α-cristobalite SiO2(101) with 4.9 F per nm², etch step (*O)SiF3 + CF3(g) → *O• + SiF3(CF3)(g) (CF3• breaking the last Si-O back bond, from the Si side; once the site has reacted with 2 HF), 1.63 nm² cell
functional: HSE06-D3(BJ)//r2SCAN+rVV10
position of the slab's lowest empty electronic level after the step and loss of any gaseous product (vacuum level set to zero): -6.82 eV

amorphous InZnO_x (In/Zn = 1/5), O atom (bonded to 4 Zn; 3.87 Å from the defect) at interstitial H (charge -1; as a hydroxyl; nearest metals Zn at 2.3 Å, Zn at 2.3 Å, Zn at 2.5 Å, Zn at 2.5 Å and In at 2.6 Å)
functional: HSE06 on r2SCAN geometries
remark: such values missed their lab check; a learned potential made the glass; it may ionize in a larger cell; metals trap two of the electrons, and in HSE06 such forms are almost never as stable as charge +1
C_Q(¹⁷O): -2.02 MHz

monoclinic P21/c Hf0.75Zr0.25O2 doped with 6.25% Si on the cation sites, unstressed, disorder represented by a single Hf23Zr7Si2O64 quasirandom cell
functional: r2SCAN+rVV10
effective coordination number (ECN) of Si: 4.4
mean bond distance of Si to its bonded neighbours: 1.722 Å
effective coordination number (ECN) of Hf: 6.4
mean bond distance of Hf to its bonded neighbours: 2.114 Å
effective coordination number (ECN) of Zr: 6.6
mean bond distance of Zr to its bonded neighbours: 2.133 Å

InGaZnO4 [P2/m], N on O's site next to Si on Ga's site, with its cations ordered, on the O site with 2 Ga + 2 Zn neighbours at a mean 2.03 Å, net spin 1 μB at charge +1 and 0 μB at charge 0
functional: HISS
remark: such barriers missed their lab check, and real ones can be far lower
height of the crossing point above the initial-state minimum in the configuration coordinate diagram, electron capture at q = +1: 0.06 eV
Marcus barrier for electron capture in charge state +1: 0.05 eV
classical barrier for hole capture at charge state 0 (configuration-coordinate diagram): 0.18 eV
Marcus barrier for valence-band hole capture by the 0 charge state: 0.12 eV

Ti-O bond-breaking reaction in wet etching of Ti silicate by aqueous HCl (cluster model Ti(OH)3-OSi(OH)3), explicit solvation by 3 extra waters, 1 molar etchant in preassociated form, bond from metal to entering group formed first
functional: ωB97M-V/C-PCM//B3LYP-D4
remark: this method missed its lab check; includes the metal's uptake of water; the metal may hold too few waters; forms with a further bridge, which can be much lower, were left out
free energy of the pre-reaction complex with respect to the isolated reactants at 25 °C: -43.8 kJ mol⁻¹
Gibbs free energy of the second transition state (H transfer) relative to the separated reactants at 25 °C: 6.7 kJ mol⁻¹
ΔG(IM2) relative to isolated reactants (bond unbroken, new metal-bound group other than H₂O, T = 25 °C): -14.3 kJ mol⁻¹
ΔG(separated reactants → product complex) at 25 °C: -18.1 kJ mol⁻¹

initially clean W(110) surface with O at a coverage of 4.7 × 10¹⁴ cm⁻², recoil ejection of W from the surface, one trajectory following a 12.58 eV push of W directly away from the surface along its normal, 10 W-W and 2 W-O bonds holding it, 1.15 Å beneath the uppermost atom, 0.85 nm² cell at 0 K
functional: r2SCAN molecular dynamics
normal kinetic energy of the W atom at 152.23 fs: 1.19 eV
normal kinetic energy of the W atom at 206.23 fs: 0.66 eV
normal kinetic energy of the W atom at 272.23 fs: 0.44 eV

loss of one I atom from adsorbed MoO2I2 to the Mo(321) surface, leaving MoO2I* and I*, at an oxygen precoverage of 10.8 atoms per nm², lateral cell area: 1.11 nm²
functional: harmonic transition-state theory on rev-vdW-DF2
remark: this method missed its lab check on clean surfaces' barriers; the layer rearranges into a higher form than its reference, and a lower one may exist; it may split as it lands; may be too fast, as any rise to the separated fragments isn't counted
log10 of the forward rate constant in s⁻¹ at 200 °C: 8.0
log10 of the forward rate constant in s⁻¹ at 300 °C: 8.8
log10 of the forward rate constant in s⁻¹ at 400 °C: 9.4

amorphous InGaO_x (In/Ga = 1/5), Ga atom (neighbours O at 1.83, 1.97, 1.99, 2.00, 2.08 and 2.26 Å; nearest metal Ga at 2.83 Å; 2.69 Å from the defect) at interstitial H (charge +1; as a hydroxyl; nearest metals Ga at 2.4 Å, Ga at 2.6 Å, Ga at 2.7 Å, In at 2.8 Å and In at 2.9 Å)
functional: r²SCAN
remark: such values missed their lab check; a learned potential made the glass
nuclear quadrupole coupling constant C_Q of ⁷¹Ga: 27.2 MHz
EFG asymmetry parameter η: 0.74

ordered Hf0.5Zr0.5O2 [Pc, monoclinic], fluorine–yttrium defect pair (F_O–Y_Hf), polar orthorhombic phase, Hf and Zr in alternate (001) planes, charge +1, spin 1/2, on the O site with 2 Hf and 1 Zr at a mean 2.11 Å, about C1 symmetry, nucleus: Zr with 7 O at 2.09 to 2.26 Å, 2.12 Å from the atom with the most spin
functional: PBEsol on HSE06 geometries
remark: a lower, rearranged state exists; the isotropic part lacks core polarization
b(⁹¹Zr) (axial hf coupling, A∥ = a + 2b): 0.18 MHz

SrTiO3 in the cubic Pm-3m structure with 6.25% of the Ti atoms replaced by Mo (1.0×10²¹ cm⁻³), periodic array of neutral dopants, at the undoped r2SCAN lattice, site symmetry m-3m, no spin-orbit coupling
functional: r²SCAN
remark: not checked against measurements; another form is close in energy, and other methods may prefer it; its carriers are neither clearly free nor bound
theoretical mean energy of the in-gap dopant band (majority spin, VBM = 0): 2.10 eV
theoretical in-gap impurity band minimum above the VBM (majority spin): 1.84 eV
theoretical highest energy of the dopant-induced gap band in the majority spin channel with respect to the VBM: 2.32 eV
occupied fraction of the impurity-derived majority-spin gap states: 67 %
projection of the spin-up (majority) in-gap impurity band onto the Mo atom: 53 %
combined contribution of the sites adjacent to the Mo dopant to the spin-majority defect band in the gap: 13 %

one Cl atom replacing one O atom in a-Ga2O3
functional: HSE06 (relaxed in HSE06)
remark: a learned potential made the glass; not checked against measurements
standard deviation over sites of the Fermi level, counted upwards from the conduction band minimum, at which the ion takes two electrons and parts into a neutral O vacancy and a distant ion (charge +1): 0.16 eV

Mo(N(CH3)2)4 adsorbed on Si-terminated tetragonal MoSi2(112) precovered with 1.2 N(CH3)2 per nm², lateral cell area: 1.65 nm²
functional: rev-vdW-DF2
shortest adsorbate-to-substrate Mo–Si bond distance: 2.60 Å
shortest adsorbate-to-substrate N–Si bond distance: 1.82 Å
longest Mo–N bond in the adsorbed species: 2.49 Å
longest C–N bond in the adsorbed species: 1.49 Å

zinc-blende GaAs [F-43m, cubic], sodium dopant on a gallium site (Na_Ga), charge -1, spin 1/2, about C3v symmetry, nucleus: Na with 4 As at 2.65 to 2.68 Å, part of the defect, 2.68 Å from the atom with the most spin
functional: r2SCAN on HSE06 geometries
e²qQ/h for ²³Na: 0.94 MHz
atomic spin population (Voronoi partitioning): 0.063 electrons

Al3 Sc1 [Pm-3m, cubic], substitutional Pd on the Sc sublattice at an anti-phase boundary on (111), displacement vector 1/2[1-10], relative to its bulk site
functional: RPBE on rescaled r2SCAN geometries (VASP)
remark: not checked against measurements; the reference site may not be converged; a lower structure may be missing
site energy ΔE with a coordination shell of 11 Al and 1 Sc, 1.2 Å from the central plane of the planar defect: -0.559 eV
E_site at d = 3.5 Å from the fault center (next to 12 Al): -0.113 eV

product complex for the gas-phase ligand-exchange reaction Ta(CH3O)5 + Si2H6 → TaH(CH3O)4 + CH3OSiH2SiH3, calculated as a singlet
functional: ωB97X-D3(BJ)
r_Si–O (bond formed during the reaction): 1.70 Å
MBO(Si–O) for the bond formed during the reaction: 0.90

reaction Al(CH3CH(CH2)CH3)2* + Ni(tmeda)Cl2* → Al(CH3CH(CH2)CH3)2Cl* + Ni(tmeda)Cl* on Al/Ni-terminated NiAl(110), tmeda: tetramethylethylenediamine
functional: harmonic transition-state theory on rev-vdW-DF2
remark: this method missed its lab check on barriers; the path may rise further; only an estimate, as no saddle converged; further bonds break past the saddle
log10 k_fwd (s⁻¹ per site, unit coverages) at 200 °C: 8.7
log10 k_fwd (s⁻¹ per site, unit coverages) at 300 °C: 9.2
log10 k_fwd (s⁻¹ per site, unit coverages) at 400 °C: 9.6
log₁₀(k_−1/s⁻¹), reverse step, per site with θ = 1 for each reacting adsorbate, T = 300 °C: 0.4

amorphous In-Ga-Zn oxide (In:Ga:Zn = 1:1:4), Zn atom (with a share of the trapped electrons; neighbours O at 1.96, 1.99 and 2.04 Å; nearest metal Zn at 2.48 Å; 2.11 Å from the defect) at an O vacancy with one H 3.8 Å away (charge -1; as H on metal; the missing O was bonded to 1 In, 1 Ga and 2 Zn; the metals nearest to the vacant site are Zn at 1.6 Å, In at 1.6 Å, Zn at 2.1 Å, Zn at 2.4 Å and Ga at 2.9 Å)
functional: r²SCAN
remark: a learned potential made the glass; it may ionize in a larger cell; metals trap two of the electrons, and in HSE06 such forms are almost never as stable as charge +1
change in s-orbital occupation in the atomic sphere relative to the same atom in the defect-free structure: 0.07

bare wurtzite ZnO(10-10), reaction SiCl4 → SiCl3* + Cl* (dissociative adsorption), lateral cell size 1.34 nm²
functional: r2SCAN+rVV10
final-state Si–O bond length (new bond): 1.62 Å
final-state Cl–Zn bond length (new bond): 2.28 Å

reactant complex (RC) for the ligand-exchange reaction WH2Cl4 + AlH3 → WH3Cl3 + AlH2Cl in the gas phase, calculated as a singlet
functional: ωB97X-D3(BJ)
molar entropy at 298 K and 1 bar referenced to the isolated reactants: -156.2 J/(mol K)
W–Al distance for the extra bond between the two reactants: 2.76 Å
MBO of the extra W–Al bond between the two reactants: 0.44
H–Al distance for the extra bond between the two reactants: 1.76 Å
MBO of the extra H–Al bond between the two reactants: 0.31
Hirshfeld charge of the first reactant fragment: -0.09 e

amorphous InGaZnO_x (In/Ga/Zn molar ratio 1/2/1), O atom (bonded to 2 In and 1 Ga; 3.13 Å from the defect) at an O vacancy with one H 2.3 Å away (charge -1; as H on metal; the missing O was bonded to 1 In, 2 Ga and 1 Zn; the metals nearest to the vacant site are Ga at 1.6 Å, In at 1.7 Å, Ga at 2.5 Å, Zn at 2.6 Å and In at 3.7 Å)
functional: HSE06 on r2SCAN geometries
remark: such values missed their lab check; a learned potential made the glass; metals trap two of the electrons, and in HSE06 such forms are almost never as stable as charge +1
C_Q(¹⁷O): 4.14 MHz

the aqueous cleavage of the Ga-P bond of Ga(OH)2(H2O)-PH2 (a cluster model of GaP) by H3PO4, 4 further explicit waters, etchant at 1 mol/L, a path on which the metal first binds the new group
functional: B3LYP-D4/C-PCM
remark: this method missed its lab check; the metal has fewer neighbors than in many solids, so may react far more easily than its film; the metal may hold too few waters; ωB97M-V's barriers on metals are below measured ones
Gibbs free energy increase at 25 °C between the two points that define the ωB97M-V barrier: 65.3 kJ mol⁻¹

TaB2 [P6/mmm], Fe migration by the interstitial mechanism
functional: r²SCAN
local magnetic moment on Fe in the most stable configuration: 0 μ_B
defect relaxation volume in the ground state: 17.5 Å³
closest Fe-B contact in the lowest-energy structure: 1.90 Å

V_O+H complex in a-InSiO with In:Si = 5:1, E_F = E_C, with ½O2 and ½H2 as reference states
functional: r²SCAN
remark: a learned potential made the glass; not checked against measurements
formation energy spread (1σ) over sites at charge +1: 0.40 eV

the reaction Al(CH3)2F* → Al(CH3)F* + CH3* on Pt(111)
functional: r2SCAN+rVV10//rev-vdW-DF2
remark: this method puts whole depositions too far uphill; a bond is so stretched that an adsorbate may be little more than its pieces
surface reaction energy ΔE, each adsorbate in its own cell: -0.43 eV